Calculated properties

crystal; space group; case; functional; remark; result
Cs2SrMgBr6; Fm-3m, No. 225; -; CAM-B3LYP; -; computed band gap 8.1 eV
TiMo7; P4/mmm, No. 123; -; PET-OMat-S (machine-learned potential); without LO-TO splitting; highest phonon wavenumber at q = 0 (without LO–TO splitting) 285 1/cm
AgAu3Al; Cm, No. 8; -; EAM (force field); doubtful: it relaxed to a cell whose proportions differ from the given one's by over 8%; "isotropic aggregate V_S 1.420 km/s; Debye temperature Θ_D from the average sound velocity 186.7 K"
Ba2ZnO2BrCl; Cm, No. 8; -; GGA-PBEsol; -; low-frequency dielectric constant 13
MgIn2PbCl6; R3; -; PET-MAD-S 1.6 (machine-learned potential); without LO-TO splitting; highest phonon wavenumber at q = 0 (without LO–TO splitting) 267 1/cm
Na2InGaTe4; I-4, No. 82; at 8 GPa; r2SCAN+SOC; -; computed band gap 0.7 eV
NiPt5Fe2; I4/mmm, No. 139; -; PBEsol+DMFT; -; "max. long-lived d moment (PM state) 2.867 Bohr magnetons; largest unscreened (instantaneous) d-shell local moment 3.016 Bohr magnetons"
GdIr2Ga2; I4/mmm, No. 139; +2% uniaxial deformation along [001], cell otherwise fixed; GGA-PBEsol; without LO-TO splitting; highest phonon wavenumber at q = 0 (without LO–TO splitting) 251 1/cm
SnZn3Se2Te2; R3m, No. 160; -; rVV10; -; formation energy per atom -0.3 eV per atom
In2Al2SbAs3; P-4m2; +1.5% uniaxial strain along [001], other dimensions held; LDA; -; softest optical mode frequency at q = 0 (negative if unstable) 37.39 1/cm
Ge5S3Se2; Immm; -; MACE-MPA-0 (machine-learned potential); without LO-TO splitting; highest phonon wavenumber at q = 0 (without LO–TO splitting) 221 1/cm
Rh2In3; P-3m1, No. 164; at 16 GPa; GGA-PBEsol; -; density of states within about 0.2 eV of the Fermi energy 0.578 states/eV per atom